First-principles data

SnGeTe2(010) surface (Cm, #8), 12.9 Å film | DFT-PBE | E_vac − E_CBM: 4.04 eV
ScBiSSeTe, 2D sheet | DFT-PBE (remark: doubtful) | E_vac − E_CBM: 4.89 eV
2H-CuGaO2 (P63/mmc), (10-10) surface, 10.2 Å film | B3LYP+D4 | E_vac − E_CBM: 3.28 eV
α-quartz SiO2 (P3221), (0001) surface, 11.0 Å film | PBEsol+D3(BJ) | E_vac − E_CBM: 4.73 eV [expt.: SiO2 (amorphous): electron affinity 0.9 eV (300 K, approximate)]
2H-AlP(11-20) surface, 5.8 Å film | DFT (LDA) | E_vac − E_CBM: 4.73 eV
In4GaAs2Sb3(010) surface (Cm, #8), 8.9 Å film | hybrid DFT (HSE06) | E_vac − E_CBM: 3.62 eV
W2S3Se (Cm, #8), 2D sheet, 2 layers | optB88-vdW (remark: doubtful) | E_vac − E_CBM: 3.68 eV
Si3H, 2D sheet, with Cl for the outermost H | DFT-PBEsol | E_vac − E_CBM: 4.85 eV